crystal	case	functional	remark	minimum Si-Pd distance between adsorbate Si and surface Pd [angstrom]	minimum N-Pd distance between adsorbate N and surface Pd [angstrom]	minimum H-Pd distance between adsorbate H and surface Pd [angstrom]	largest Δd(Si-N) on adsorption [angstrom]	largest Δd(Si-H) on adsorption [angstrom]	largest Δd(C-N) on adsorption [angstrom]
tris(dimethylamino)silane adsorbed on the clean palladium(111) surface	intact molecule, surface coverage 0.95 nm^-2	r2SCAN+rVV10	partly dissociated, with a bond stretched by over 18%; at best metastable, as a reacted form is lower in r2SCAN+rVV10	2.31	2.08	1.93	0.316	0.080	0.023